{"compound": "Al8Ru5", "space_group": "#139", "system": "(0 0 1)-oriented surface, slab: large", "method": "DFT-r2SCAN", "adsorption energy E_ads of F at the r2SCAN level [eV]": -1.96}
{"compound": "NiCo4Te10", "space_group": "C2/m", "system": "(001) surface", "method": "DFT-r2SCAN", "adsorption energy E_ads of F at the r2SCAN level [eV]": 0.41}
{"compound": "Ni3Sn", "space_group": "#59", "system": "(0 0 1)-oriented surface, slab: large", "method": "DFT-r2SCAN", "adsorption energy E_ads of F at the r2SCAN level [eV]": -0.01}
{"compound": "Co2Ir3", "space_group": "C2/m", "system": "(21-1) surface", "method": "DFT-r2SCAN", "adsorption energy E_ads of F at the r2SCAN level [eV]": -0.31}
{"compound": "AlCoFe6", "space_group": "#123", "system": "(0 0 1)-oriented surface", "method": "DFT-r2SCAN", "adsorption energy E_ads of F at the r2SCAN level [eV]": -1.86}
{"compound": "AgCuTi2", "space_group": "#129", "system": "(1 0 0)-oriented surface, slab: large", "method": "DFT-r2SCAN", "adsorption energy E_ads of F at the r2SCAN level [eV]": -3.09}
{"compound": "Fe14In4Mn4Sc3Sn14", "space_group": "#38", "system": "(1 0 0)-oriented surface", "method": "DFT-r2SCAN", "adsorption energy E_ads of F at the r2SCAN level [eV]": -1.01}
{"compound": "Hf7N6Pt2", "space_group": "#194", "system": "(10-10)-oriented surface", "method": "DFT-r2SCAN", "adsorption energy E_ads of F at the r2SCAN level [eV]": -2.86}
{"compound": "Ti2CSb2", "space_group": "P-3m1", "system": "(0001) surface, slab: large", "method": "DFT-r2SCAN", "adsorption energy E_ads of F at the r2SCAN level [eV]": 0.98}
{"compound": "O16TaTi7", "space_group": "#111", "system": "(1 1 1)-oriented surface, slab: large", "method": "DFT-r2SCAN", "adsorption energy E_ads of F at the r2SCAN level [eV]": -2.00}
{"compound": "GaAl12", "space_group": "R-3", "system": "slab: large", "method": "DFT-r2SCAN", "adsorption energy E_ads of F at the r2SCAN level [eV]": -1.49}
{"compound": "kagome CoSn", "system": "(0001)-oriented surface, slab: large", "method": "DFT-r2SCAN", "adsorption energy E_ads of F at the r2SCAN level [eV]": -1.03}
{"compound": "C16Nb3O2Zr14", "space_group": "#164", "system": "(0001)-oriented surface, slab: large", "method": "DFT-r2SCAN", "adsorption energy E_ads of F at the r2SCAN level [eV]": 0.73}
{"compound": "IrNi2Pt2", "space_group": "#194", "system": "(0001)-oriented surface", "method": "DFT-r2SCAN", "adsorption energy E_ads of F at the r2SCAN level [eV]": 0.87}
{"compound": "TlZr", "space_group": "#63", "system": "(0 1 0)-oriented surface, slab: large", "method": "DFT-r2SCAN", "adsorption energy E_ads of F at the r2SCAN level [eV]": -1.43}
{"compound": "Te4Zr3", "space_group": "#176", "system": "(11-20)-oriented surface, slab: large", "method": "DFT-r2SCAN", "adsorption energy E_ads of F at the r2SCAN level [eV]": -2.82}